DFT results

A Pd dopant on a Cu site (PdCu) in θ-Al2Cu (site fraction 1/8) was studied in AM05 (remark: doubtful: it includes the strain energy of another functional's geometry), where its substitution energy equals -1.1 eV.